Zr2CuAs4 (space group P-4m2), neutral Zr-on-Cu antisite, 28-atom cell, from the pure elements by r²SCAN (remark: doubtful) -> defect formation energy 0.59 eV
Mo3VS4Te4 (space group Imm2), neutral Te vacancy (next to 1 Mo and 2 V), 24-atom cell, from the pure elements by rVV10 -> defect formation energy 1.93 eV
NiPt4Sr2Ge3 (space group P-4m2), neutral Ni-on-Pt antisite defect (site 3 of 3), 30-atom supercell, referenced to the pure elements by HSE (remark: doubtful: it includes the strain energy of another functional's geometry) -> defect formation energy 1.10 eV
Ga4N3As (space group Pm), neutral missing N atom (site 3 of 3), 32-atom supercell, referenced to the pure elements by PET-OMAD-S (machine-learned potential) -> defect formation energy 1.68 eV
Sn4La10O3 (space group I4/mmm), neutral interstitial La, 34-atom supercell, referenced to the pure elements by GGA-PBEsol -> defect formation energy 0.30 eV
Al7Zn2Y3 (space group R-3m), neutral Zn-on-Al antisite defect (6-fold site), 48-atom supercell, referenced to the pure elements by HSE (remark: doubtful: it includes the strain energy of another functional's geometry) -> defect formation energy -0.01 eV
NiNaSO4F (space group C2/c), neutral missing F atom, 32-atom supercell, referenced to the pure elements by r²SCAN (remark: not the ground state) -> defect formation energy 5.00 eV
GaIn6As6Sb (space group P1), neutral missing As atom (site 3 of 6), 28-atom supercell, referenced to the pure elements by HSE -> defect formation energy 2.95 eV
ordered In0.2Ga0.8As0.2Sb0.8 (space group Cm), neutral missing Ga atom (site 1 of 4), 30-atom supercell, referenced to the pure elements by MACE-MPA-0 (machine-learned potential) -> defect formation energy 1.26 eV
AgS2 (space group P2/c), neutral missing Ag atom (site 1 of 2), Ag-rich environment, 24 atoms per supercell by GGA-PBEsol -> defect formation energy 1.36 eV
Ba3ScTi2O9 (space group P-3m1), neutral Ba vacancy (site 1 of 2), 30-atom cell, from the pure elements by SOGGA (remark: doubtful: it includes the strain energy of another functional's geometry) -> defect formation energy 10.02 eV
ordered Ge0.25Si0.75 (space group P31m), neutral missing Ge atom (site 2 of 2), Si-rich environment, 72 atoms per supercell by SevenNet-0 (machine-learned potential) -> defect formation energy 2.43 eV
Pt7CaSr2Si2 (space group C2/m), neutral missing Si atom, 36-atom supercell, referenced to the pure elements by r²SCAN -> defect formation energy 1.51 eV
In2AgTe3I (space group P1), neutral missing In atom (next to 4 Te), 28-atom supercell, referenced to the pure elements by r²SCAN (remark: doubtful: a missing or small moment may come from starting with too little spin, or none) -> defect formation energy 3.28 eV
Zr2PtNi3Si4 (space group P-4m2), neutral Ni vacancy (4-fold site), 40-atom cell, from the pure elements by MACE-MPA-0 (machine-learned potential) -> defect formation energy 1.61 eV
InAl2As3 (space group Cmc21), neutral As vacancy (next to 3 Al and 1 In), 36-atom cell, from the pure elements by GGA-PBEsol -> defect formation energy 3.52 eV
Co5Se8 (space group I-4m2), neutral Co vacancy (6-fold site), 26-atom cell, Se-rich by HSE (remark: doubtful: it includes the strain energy of another functional's geometry) -> defect formation energy 1.28 eV
Pt5S4Se3Te3 (space group P1), neutral Pt vacancy (next to 2 S, 2 Se and 2 Te), 30-atom cell, from the pure elements by LDA (remark: doubtful: it includes the strain energy of another functional's geometry) -> defect formation energy 2.00 eV
V2Nb3CN4 (space group P3m1), neutral missing Nb atom (site 3 of 3), 40-atom supercell, referenced to the pure elements by r²SCAN -> defect formation energy 3.69 eV
TlCdF2Cl (space group P4mm), neutral Cd vacancy, 30-atom cell, from the pure elements by r2SCAN+rVV10 -> defect formation energy 4.05 eV
dipalladium trioxide (space group Cmmm), neutral missing Pd atom (site 2 of 3), Pd-rich environment, 30 atoms per supercell by SG4 (remark: doubtful: it includes the strain energy of another functional's geometry) -> defect formation energy 3.10 eV
RuMoV2 (space group P4/mmm), neutral vanadium-on-Ru antisite defect, 32-atom supercell, referenced to the pure elements by r2SCAN+SOC -> defect formation energy 0.43 eV
Mg4Bi3 (space group I-43d), neutral Bi-on-Mg antisite, 28-atom cell, Bi-rich by PET-MAD-S 1.6 (machine-learned potential) -> defect formation energy 0.99 eV
Au2Pt (space group P-3m1), neutral missing Pt atom, Pt-rich environment, 27 atoms per supercell by rMS-RPBEl (remark: doubtful: it includes the strain energy of another functional's geometry) -> defect formation energy 1.19 eV
Zr6N2O (space group Pnnm), neutral missing N atom, 36-atom supercell, referenced to the pure elements by SevenNet-0 (machine-learned potential) -> defect formation energy 3.24 eV
InAl3AsSb3 (space group Amm2), neutral As-on-In antisite, 32-atom cell, from the pure elements by rMS-RPBEl (remark: doubtful: it includes the strain energy of another functional's geometry) -> defect formation energy 1.44 eV
CdBa2H6 (space group I4/mmm), neutral Cd-on-Ba antisite defect, 36-atom supercell, referenced to the pure elements by HSE (remark: doubtful: it includes the strain energy of another functional's geometry) -> defect formation energy 2.71 eV
Al3Ru6Nb2Ti (space group I4/mmm), neutral missing Ru atom (next to 4 Al, 2 Nb and 2 Ti), 24-atom supercell, referenced to the pure elements by r²SCAN -> defect formation energy 2.44 eV
Ti4AuC2As (space group P-6m2), neutral C vacancy, 32-atom cell, from the pure elements by r2SCAN+SOC -> defect formation energy 2.87 eV
H6CoN2Cl2 (space group Imma), neutral N-on-Cl antisite defect, 44-atom supercell, referenced to the pure elements by HSE (remark: doubtful: it includes the strain energy of another functional's geometry) -> defect formation energy 4.54 eV
V4Cr2Mn3 (space group P-3m1), neutral V-on-Cr antisite, 36-atom cell, from the pure elements by GGA-PBEsol -> defect formation energy -0.09 eV
Ag3Rb2FrAs2 (space group R-3m), neutral interstitial F, 32-atom supercell, referenced to the pure elements by r2SCAN+D3(BJ) (remark: doubtful) -> defect formation energy -2.87 eV